DFT results

We ran HISS on the (100) surface plane of Cu3 In1 Se4 in No. 121 (11.2 Å film) (remark: doubtful: it includes the strain energy of another functional's geometry) and found that its surface energy per unit area is 0.68 J/m².

When the (010) surface plane of Mg2 O3 Zn1 in No. 65 (19.1 Å film) is calculated with r2SCAN+rVV10, the surface energy per unit area is 1.17 J/m².

When the (100) surface plane of Be1 S1 Se2 Zn2 in No. 44 (7.6 Å film) is calculated with MACE-MPA-0 (machine-learned potential), the surface energy per unit area is 0.31 J/m².

When the (100) surface plane of Ge1 Ni1 Ta1 in No. 62 (12.4 Å film) is calculated with r2SCAN+rVV10, the surface energy per unit area is 3.14 J/m².

When the (110) surface plane of Bi3 Ca2 in No. 12 (12.0 Å film) is calculated with SCAN+rVV10 (remark: doubtful: it includes the strain energy of another functional's geometry), the surface energy per unit area is 0.57 J/m².

When the (010) surface plane of Cu5 Sb1 in No. 12 (5.6 Å film) is calculated with GGA-PBEsol, the surface energy per unit area is 1.26 J/m².

When the (101) surface plane of Fe5 Ir1 in No. 123 (8.0 Å film) is calculated with optB88-vdW (remark: doubtful: it includes the strain energy of another functional's geometry), the surface energy per unit area is 2.97 J/m².

We ran PET-OMAD-S (machine-learned potential) on the (0001) surface plane of Mo1 Pd3 Pt3 in No. 176 (6.7 Å film) and found that its surface energy per unit area is 1.86 J/m².

When the (100) surface plane of Cu1 Ga1 Pt4 in No. 12 (11.0 Å film) is calculated with r2SCAN+SOC, the surface energy per unit area is 1.81 J/m².

When the (101) surface plane of Al4 Cu1 Ru1 in No. 123 (13.4 Å film) is calculated with GGA-PBEsol, the surface energy per unit area is 1.36 J/m².

When the (11-20) surface plane of Pt1 U1 in No. 166 (7.1 Å film) is calculated with GGA-PBEsol, the surface energy per unit area is 1.89 J/m².

When the (010) surface of FeAsSe in P21/c (8.7 Å film) is calculated with SevenNet-l3i5 (machine-learned potential), the surface energy per unit area is 0.90 J/m².

When the (100) surface plane of Co1 Ti2 in No. 140 (5.8 Å film) is calculated with MEAM (force field), the surface energy per unit area is 2.40 J/m².

We ran DFT-LDA on the (010) surface plane of Cu2 Sn1 Te3 in No. 44 (12.9 Å film) (remark: doubtful: it includes the strain energy of another functional's geometry) and found that its surface energy per unit area is 0.42 J/m².

When the (010) surface plane of Ca2 O4 V1 in No. 55 (9.2 Å film) is calculated with HSE, the surface energy per unit area is 1.34 J/m².

We ran GGA-PBEsol on the (110) surface plane of N2 Sc1 Zr1 in No. 123 (9.0 Å film) and found that its surface energy per unit area is 1.51 J/m².

When the (010) surface plane of As2 Ga1 In3 N2 in No. 8 (7.7 Å film) is calculated with GGA-PBEsol, the surface energy per unit area is 0.64 J/m².

We ran HSE on the (100) surface of LuFe4Ge2 in P42/mnm (10.5 Å film) (remark: doubtful: it includes the strain energy of another functional's geometry) and found that its surface energy per unit area is 1.80 J/m².

When the (010) surface plane of O6 Pb1 Sn1 Sr2 in No. 14 (5.9 Å film) is calculated with HISS (remark: doubtful: it includes the strain energy of another functional's geometry), the surface energy per unit area is 1.00 J/m².

We ran r²SCAN on the (010) surface plane of Ba1 F8 Sn2 V1 in No. 2 (16.5 Å film) and found that its surface energy per unit area is 0.14 J/m².

When the (100) surface plane of Si2 Ti1 Zr2 in No. 127 (13.6 Å film) is calculated with HSE (remark: doubtful: it includes the strain energy of another functional's geometry), the surface energy per unit area is 2.51 J/m².

When the (10-10) surface of Au2Cu3InSn6 in P-3m1 (11.2 Å film) is calculated with HSE12 (remark: doubtful: it includes the strain energy of another functional's geometry), the surface energy per unit area is 0.58 J/m².

We ran rev-vdW-DF2 on the (100) surface plane of Ga3 La1 Pt1 in No. 107 (8.7 Å film) (remark: doubtful: it includes the strain energy of another functional's geometry) and found that its surface energy per unit area is 1.23 J/m².

We ran HISS on the (001) surface plane of beryllium diphosphide in No. 15 (11.2 Å film) and found that its surface energy per unit area is 1.59 J/m².

When the (11-20) surface plane of nickel carbide in No. 182 (6.8 Å film) is calculated with r²SCAN, the surface energy per unit area is 2.47 J/m².

When the (100) surface of Zr4CoPt in I422 (9.7 Å film) is calculated with PET-OMat-S (machine-learned potential), the surface energy per unit area is 1.63 J/m².

When the (10-10) surface plane of lithium chloride in No. 194 (12.3 Å film) is calculated with SCAN (remark: doubtful: it includes the strain energy of another functional's geometry), the surface energy per unit area is 0.34 J/m².

When the (010) surface plane of Ni3 Rh1 Si2 in No. 26 (6.9 Å film) is calculated with r2SCAN+rVV10, the surface energy per unit area is 2.59 J/m².

When the (10-10) surface plane of Mg3 Rh4 V1 in No. 166 (6.2 Å film) is calculated with HSE (remark: doubtful: it includes the strain energy of another functional's geometry), the surface energy per unit area is 2.02 J/m².

We ran GGA-PBEsol on the (110) surface plane of Ag1 Al2 V1 in No. 123 (5.8 Å film) and found that its surface energy per unit area is 1.64 J/m².

We ran N12 on the (100) surface plane of Rh8 Ta1 in No. 139 (8.1 Å film) (remark: doubtful: it includes the strain energy of another functional's geometry) and found that its surface energy per unit area is 2.62 J/m².

We ran r²SCAN on the (010) surface plane of As2 Ca1 in No. 11 (3.8 Å film) and found that its surface energy per unit area is 0.64 J/m².